HSE06 hybrid DFT run on CuAlSSe in Cc, (010) surface, 7.6 Å film finished: mean distance to the nearest neighbour = 2.260 Å, distance between the film's outermost nuclei = 6.464 Å, shortest distance between two atoms = 2.145 Å
AM05 run on Ag3Cu2(101) slab in No. 129, d_slab = 5.6 Å (remark: doubtful: it includes the strain energy of another functional's geometry) finished: surface energy = 1.42 J/m²
B3LYP run on Mo3SeTe7V in No. 156, Bi dopant on a Te site (site 6 of 7), site fraction 1/21 (remark: doubtful: the moment doesn't fit the electron count, so bands are partly filled on this k-mesh) finished: calculated gap between filled and empty levels = 0.000 eV, net spin moment of the cell = 3 μB, largest spin moment on one atom = 1.269 μB
r2SCAN meta-GGA run on Sb2Se3 (diantimony triselenide) in No. 11, (010)-oriented surface, d_slab = 8.0 Å finished: surface energy = 0.14 J/m²
rev-vdW-DF2 run on tetragonal AlPt3 in No. 127, Rh dopant on an Al site, site fraction 1/8 (remark: doubtful: it includes the strain energy of another functional's geometry) finished: substitution energy = 3.81 eV
r2SCAN+rVV10 run on ordered W0.25Mo0.75S2 in No. 187, neutral Mo vacancy (site 2 of 2), 48-atom supercell (remark: doubtful) finished: net spin moment of the cell = 1.983 μB
r2SCAN meta-GGA run on HLaO in No. 166 finished: lattice constant a = 4.040 Å, lattice constant c = 20.03 Å
DFT (PBEsol) run on double perovskite Sr2AlTaO6 in Fm-3m, Bi substituting for Sr, 1 in 8 finished: net spin moment of the cell = 1 μB, largest spin moment on one atom = 0.283 μB
r2SCAN meta-GGA run on Hf2PtSi2 in No. 127 finished: volume = 16.3 Å³ per atom
r2SCAN meta-GGA run on Ag3PtZn4(110) slab in No. 123, d_slab = 4.1 Å finished: surface energy = 1.09 J/m²
r2SCAN meta-GGA run on W5Mo4 in I4/mmm, (110) surface, 13.3 Å film finished: work function = 4.65 eV
SG4 run on Al4As7Ga4P in No. 146, neutral As vacancy (site 1 of 3), 32-atom supercell finished: calculated gap between filled and empty levels = 0.000 eV
r2SCAN meta-GGA run on Ga2S4Se in No. 87 (remark: doubtful: the cell and its end members may not have kept one structure) finished: energy of mixing from Ga2Se5 and Ga2S5 in the I4/m structure = -78.16 meV/atom
SG4 run on β-potassium tetrahydridoborate(100) slab, d_slab = 4.6 Å finished: electron affinity = 1.03 eV
DFT (PBEsol) run on Sr2PbO4-type dicadmium stannate, Ru dopant on a Sn site, site fraction 1/4 (remark: doubtful: differences from other cells or methods may come from unequal k-meshes, smearings or other settings) finished: largest spin moment on one atom = 1.220 μB
HSEsol run on Pt4Si(100) slab in No. 129, d_slab = 3.9 Å (remark: doubtful: it includes the strain energy of another functional's geometry) finished: surface energy = 2.05 J/m²